{"compound": "Ti3Mn5Al", "space_group": "No. 193", "method": "DFT (PBEsol)", "shear modulus [GPa]": 78, "Young's modulus [GPa]": 207}
{"compound": "MgSc2WO4N2", "space_group": "No. 1", "method": "r2SCAN meta-GGA", "shear modulus [GPa]": 90, "Young's modulus [GPa]": 232}